Calculations on the reaction PH3(g) → PH2* + H* (dissociative adsorption) at the two atoms of one dimer (bare Ge and bare Ge) on clean (001) surface of silicon with 2×1 periodicity (2.36 nm² cell) with transition-state theory on rev-vdW-DF2//r²SCAN+rVV10 (remark: r2SCAN+rVV10 missed its lab check on barriers) yield a log10 r (r in s⁻¹ per free site), from the gas phase at 1 Torr and 400 °C of 2.3, a log10 r (r in s⁻¹ per free site), from the gas phase at 1 Torr and 600 °C of 2.3, a log10 r (r in s⁻¹ per free site), from the gas phase at 1 Torr and 800 °C of 2.4 and a log10 r (r in s⁻¹ per free site), from the gas phase at 1 Torr and 1000 °C of 2.5.

Calculations on the reaction SiH3CH3(g) → SiH2CH3* + H* (dissociative adsorption) at the two atoms of the upper terrace's last dimer (bare Si and bare Si) on otherwise hydrogen-terminated Si(001) 2x1 surface with rebonded SB-type steps (4.73 nm² cell) with transition-state theory on RPBE//r²SCAN+rVV10 (remark: r2SCAN+rVV10 missed its lab check on barriers) yield a log10 r (r in s⁻¹ per free site), from the gas phase at 1 Torr and 400 °C of -0.9, a log10 r (r in s⁻¹ per free site), from the gas phase at 1 Torr and 600 °C of -0.2, a log10 r (r in s⁻¹ per free site), from the gas phase at 1 Torr and 800 °C of 0.2 and a log10 r (r in s⁻¹ per free site), from the gas phase at 1 Torr and 1000 °C of 0.5.